Simulation summary

| formula | symmetry | functional | largest local spin magnetic moment μ_spin [μ_B] |
|---|---|---|---|
| Ta2VS2Se4 | P3m1 | mBEEF | 1.362 |
| MnSc2Mg2S6 | C2/m | rSCAN | 4.406 |